| crystal | system | method | remark | result |
|---|---|---|---|---|
| a-InGaZnO4 (low density, 5.24 g/cc) | Zn atom (bonded to 3 O and 1 H; to 4 O without the defect; 1.75 Å from the defect) at interstitial H (charge -1; as H on metal; nearest metals Zn at 1.7 Å, Zn at 1.8 Å, Zn at 2.9 Å, In at 3.0 Å and Ga at 3.6 Å) | r2SCAN meta-GGA | not checked against measurements; a learned potential made the glass; usually not the lowest form at this charge; includes a lasting rearrangement of the glass; without the cell's charged background, about 0.2 eV higher per unit of positive charge; with the core hole its sign may differ | ΔE_B(Zn 1s, initial state) with respect to the pristine-film Zn average 0.36 eV; Zn 1s binding energy shift in the initial-state approximation, relative to the same atom without the defect 0.17 eV |
| amorphous In-Ga-Zn-O (In:Ga:Zn = 2:1:2) | Zn atom (bonded to 4 O; 3.68 Å from the defect) at an O vacancy (charge 0; the missing O was bonded to 1 In, 1 Ga and 2 Zn; nearest metals Zn at 1.5 Å, Ga at 1.7 Å, In at 1.9 Å, Zn at 2.6 Å and Zn at 3.6 Å) | r2SCAN meta-GGA | not checked against measurements; a learned potential made the glass; with the core hole its sign may differ | ΔE_B(Zn 1s, initial state) with respect to the pristine-film Zn average -0.04 eV; Zn 1s binding energy shift in the initial-state approximation, relative to the same atom without the defect -0.05 eV |
| In-Zn-O in the amorphous phase (In:Zn at. ratio 1:3) | Zn atom (bonded to 4 O; 3.10 Å from the defect) at an O vacancy holding two H (charge 0; as two H on metals; the missing O was bonded to 1 In and 3 Zn; nearest metals Zn at 2.1 Å, Zn at 2.1 Å, Zn at 2.3 Å, In at 2.3 Å and Zn at 3.2 Å) | r2SCAN meta-GGA | not checked against measurements; a learned potential made the glass; with the core hole its sign may differ | ΔE_B(Zn 1s, initial state) with respect to the pristine-film Zn average 0.47 eV; Zn 1s binding energy shift in the initial-state approximation, relative to the same atom without the defect 0.06 eV |
| amorphous In-Ga-Zn-O (In:Ga:Zn = 1:1:2) | Zn atom (bonded to 5 O; 3.94 Å from the defect) at interstitial H (charge -1; as a hydroxyl; nearest metals Ga at 2.3 Å, Zn at 2.4 Å, Zn at 2.5 Å, Ga at 2.6 Å and In at 2.8 Å) | r2SCAN meta-GGA | not checked against measurements; a learned potential made the glass; metals trap two of the electrons, and in HSE06 such forms are almost never as stable as charge +1; includes a lasting rearrangement of the glass; without the cell's charged background, about 0.2 eV higher per unit of positive charge; with the core hole its sign may differ | ΔE_B(Zn 1s, initial state) with respect to the pristine-film Zn average -0.21 eV; Zn 1s binding energy shift in the initial-state approximation, relative to the same atom without the defect -0.02 eV |
| amorphous In-Ga-Zn-O (In:Ga:Zn = 1:3:6) | Zn atom (bonded to 3 O; to 4 O without the defect; 2.37 Å from the defect) at an O vacancy holding one H (charge +1; as H on metal; the missing O was bonded to 1 In, 1 Ga and 2 Zn; nearest metals Ga at 1.9 Å, Zn at 2.0 Å, Zn at 2.4 Å, In at 2.8 Å and Zn at 3.6 Å) | r2SCAN meta-GGA | not checked against measurements; a learned potential made the glass; without the cell's charged background, about 0.2 eV higher per unit of positive charge; with the core hole its sign may differ | ΔE_B(Zn 1s, initial state) with respect to the pristine-film Zn average 0.53 eV; Zn 1s binding energy shift in the initial-state approximation, relative to the same atom without the defect 0.90 eV |
| amorphous In-Ga-Zn-O (In:Ga:Zn = 2:3:1) | Zn atom (bonded to 4 O; 2.12 Å from the defect) at an O vacancy (charge +2; the missing O was bonded to 2 In, 1 Ga and 1 Zn; nearest metals Ga at 1.7 Å, Zn at 2.1 Å, In at 2.4 Å, In at 2.5 Å and In at 3.5 Å) | r2SCAN meta-GGA | not checked against measurements; a learned potential made the glass; includes a lasting rearrangement of the glass; without the cell's charged background, about 0.2 eV higher per unit of positive charge; with the core hole its sign may differ | ΔE_B(Zn 1s, initial state) with respect to the pristine-film Zn average 0.25 eV; Zn 1s binding energy shift in the initial-state approximation, relative to the same atom without the defect -0.03 eV |
| amorphous In-Ga-Zn-O (In:Ga:Zn = 5:1:3) | Zn atom (bonded to 4 O; 3.56 Å from the defect) at interstitial H (charge +1; as a hydroxyl; nearest metals Ga at 2.4 Å, Zn at 2.5 Å, Zn at 2.6 Å, Zn at 3.1 Å and Ga at 3.2 Å) | r2SCAN meta-GGA | not checked against measurements; a learned potential made the glass; includes a lasting rearrangement of the glass; without the cell's charged background, about 0.2 eV higher per unit of positive charge; with the core hole its sign may differ | ΔE_B(Zn 1s, initial state) with respect to the pristine-film Zn average 0.17 eV; Zn 1s binding energy shift in the initial-state approximation, relative to the same atom without the defect -0.11 eV |
| Ga-Zn-O in the amorphous phase (Ga:Zn at. ratio 1:2) | Zn atom (bonded to 4 O; 3.75 Å from the defect) at an O vacancy holding one H (charge -1; as H on metal; the missing O was bonded to 2 Ga and 2 Zn; nearest metals Ga at 1.8 Å, Zn at 2.6 Å, Zn at 2.8 Å, Zn at 3.3 Å and Zn at 3.4 Å) | r2SCAN meta-GGA | not checked against measurements; a learned potential made the glass; metals trap two of the electrons, and in HSE06 such forms are almost never as stable as charge +1; includes a lasting rearrangement of the glass; without the cell's charged background, about 0.2 eV higher per unit of positive charge; with the core hole its sign may differ | ΔE_B(Zn 1s, initial state) with respect to the pristine-film Zn average -0.38 eV; Zn 1s binding energy shift in the initial-state approximation, relative to the same atom without the defect -0.09 eV |
| Ga-Zn-O in the amorphous phase (Ga:Zn at. ratio 1:5) | Zn atom (with a share of the trapped electrons; neighbours O at 1.95, 1.98 and 2.37 Å; nearest metal Zn at 2.41 Å; 2.38 Å from the defect) at interstitial H (charge -1; as a hydroxyl; nearest metals Zn at 2.4 Å, Zn at 2.4 Å, Zn at 2.6 Å, Zn at 2.6 Å and Zn at 2.7 Å) | r2SCAN meta-GGA | not checked against measurements; a learned potential made the glass; metals trap two of the electrons, and in HSE06 such forms are almost never as stable as charge +1; includes a lasting rearrangement of the glass; without the cell's charged background, about 0.2 eV higher per unit of positive charge; with the core hole its sign may differ | ΔE_B(Zn 1s, initial state) with respect to the pristine-film Zn average 0.58 eV; Zn 1s binding energy shift in the initial-state approximation, relative to the same atom without the defect 1.07 eV |
| amorphous In-Ga-Zn-O (In:Ga:Zn = 1:3:2) | Zn atom (bonded to 4 O; 3.66 Å from the defect) at an O vacancy holding one H (charge +1; as H on metal; the missing O was bonded to 1 In, 1 Ga and 1 Zn; nearest metals Zn at 1.8 Å, In at 2.2 Å, Ga at 2.7 Å, Zn at 3.3 Å and Zn at 3.7 Å) | r2SCAN meta-GGA | not checked against measurements; a learned potential made the glass; without the cell's charged background, about 0.2 eV higher per unit of positive charge; with the core hole its sign may differ | ΔE_B(Zn 1s, initial state) with respect to the pristine-film Zn average 0.44 eV; Zn 1s binding energy shift in the initial-state approximation, relative to the same atom without the defect 0.03 eV |
| amorphous In-Ga-Zn-O (In:Ga:Zn = 4:2:3) | Zn atom (neighbours O at 1.88, 2.00, 2.03 and 2.03 Å; nearest metal Zn at 2.74 Å), defect-free, quenched sample 2 | r2SCAN meta-GGA | not checked against measurements; a learned potential made the glass | ΔE_B(Zn 1s, initial state) with respect to the pristine-film Zn average 0.24 eV |
| amorphous In-Ga-Zn oxide (In:Ga:Zn = 1:1:4) | Zn atom (bonded to 4 O; 3.77 Å from the defect) at an O vacancy holding one H (charge +1; as H on metal; the missing O was bonded to 4 Zn; nearest metals Zn at 2.0 Å, Zn at 2.0 Å, Zn at 2.0 Å, Zn at 3.0 Å and Zn at 3.4 Å) | r2SCAN meta-GGA | not checked against measurements; a learned potential made the glass; without the cell's charged background, about 0.2 eV higher per unit of positive charge; with the core hole its sign may differ | ΔE_B(Zn 1s, initial state) with respect to the pristine-film Zn average 0.00 eV; Zn 1s binding energy shift in the initial-state approximation, relative to the same atom without the defect 0.07 eV |
| In-Zn-O in the amorphous phase (In:Zn at. ratio 1:5) | Zn atom (bonded to 5 O; 3.92 Å from the defect) at an O vacancy holding one H (charge -1; as H on metal; the missing O was bonded to 1 In and 3 Zn; nearest metals Zn at 1.8 Å, Zn at 2.2 Å, In at 2.3 Å, Zn at 2.5 Å and Zn at 3.1 Å) | r2SCAN meta-GGA | not checked against measurements; a learned potential made the glass; it may ionize in a larger cell; metals trap two of the electrons, and in HSE06 such forms are almost never as stable as charge +1; without the cell's charged background, about 0.2 eV higher per unit of positive charge; with the core hole its sign may differ | ΔE_B(Zn 1s, initial state) with respect to the pristine-film Zn average -0.06 eV; Zn 1s binding energy shift in the initial-state approximation, relative to the same atom without the defect -0.20 eV |
| In-Zn-O in the amorphous phase (In:Zn at. ratio 1:1) | Zn atom (bonded to 3 O; to 4 O without the defect; 2.22 Å from the defect) at an O vacancy (charge 0; the missing O was bonded to 2 In and 3 Zn; nearest metals Zn at 1.7 Å, In at 2.0 Å, Zn at 2.2 Å, Zn at 2.6 Å and In at 2.6 Å) | r2SCAN meta-GGA | not checked against measurements; a learned potential made the glass; with the core hole its sign may differ | ΔE_B(Zn 1s, initial state) with respect to the pristine-film Zn average 1.09 eV; Zn 1s binding energy shift in the initial-state approximation, relative to the same atom without the defect 0.88 eV |